First-principles data

Calculations on TaMnCo2As2 (space group Pmn21) with GGA-PBE yield a calculated band-gap energy of 0.00 eV.
With r2SCAN+D3, we obtain for 1T-HfSe2 (space group P-3m1) a formation energy of -1.55 eV/atom.
Calculations on orthorhombic AlB3O6 (space group Imm2) with HSE06 yield a calculated band-gap energy of 6.73 eV.
With r2SCAN+rVV10, we obtain for tetragonal ordered Nb4Se0.5S0.5 (space group P4/nmm) a formation energy of -0.43 eV/atom.
With r2SCAN+rVV10, we obtain for rhombohedral Cs2Sn2Se2S3 (space group R3) a formation energy of -0.88 eV/atom.
With r2SCAN+U, we obtain for monoclinic Cu3CrF12 (space group P21/m) a calculated band-gap energy of 0.51 eV.
With r2SCAN+U, we obtain for monoclinic Lu2CoRuO6 (space group P21/m) a formation energy of -2.58 eV/atom.
Calculations on monoclinic Hg2Au4SeS3 (space group P21) with r2SCAN+rVV10 yield a formation energy of -0.12 eV/atom.
Calculations on tetragonal BaLaCo4P4 (space group P4/mmm) with r²SCAN (remark: the magnetic order is undecided) yield a maximum local magnetic moment of 0.69 μ_B, a magnetic polarization J of 0.00 T, an absolute value of the spin polarization at E_F of 0.0 % and a magnetic energy difference ΔE = E_other − E_FM (lowest-energy other order) of -1 meV per magnetic atom.
Calculations on Ba2Y5H12 (space group I4/mmm) with r²SCAN yield a formation energy of -0.69 eV/atom.
With r2SCAN+rVV10, we obtain for Mn2Al2O5(OH)3 (space group Pm) a net magnetic moment μ of 0.00 μB/atom.
Calculations on LiScZrO4 (space group P2/c) with HSE06 yield a calculated minimum vertical gap between the valence and conduction bands of 5.81 eV.